Cl2 O3 Si2 (space group P321); HSE06; computed energy gap 7.27 eV
Ge1 Nb2 O6 (space group Cc); GW (G0W0@r2SCAN); computed energy gap 3.26 eV
Ce1 Hg1 Li1 Mg1 (space group P4/nmm); HSE06; computed energy gap 0.00 eV
Cr2SI2 (space group Fddd); r2SCAN+rVV10; computed energy gap 0.97 eV
Cr2VSe4 (space group P2/m); r2SCAN; computed energy gap 0.00 eV
Be1 Li1 Sb1 (space group P63mc); HSE06; computed energy gap 1.31 eV
RbBiClF6 (space group Cm); HSE06; computed energy gap 2.92 eV
K2Zn2W3O12 (space group P1); HSE06; computed energy gap 5.74 eV
Ga1 O8 Se2 Tl1 (space group P321); DD-r2SCANH with spin-orbit coupling; computed energy gap 6.00 eV
Ba2 Cl6 Ra1 (space group P-3m1); r2SCAN0; computed energy gap 7.70 eV
Ag1 B1 Se2 (space group I-42d); DD-RSH-CAM with spin-orbit coupling; computed energy gap 2.78 eV
Ir1 K1 O6 Ru1 (space group P312); r2SCAN; computed energy gap 0.27 eV
Br2 I1 Si1 (space group C2/m); HSE06; computed energy gap 4.31 eV
CaZn3S4 (space group P-43m); r2SCANh; computed energy gap 3.25 eV
Br1 Cl3 La4 Ru1 (space group P-1); HSEsol; computed energy gap 0.72 eV
NaFeF4 (sodium tetrafluoroferrate(III)) (space group R-3); r2SCAN; computed energy gap 2.65 eV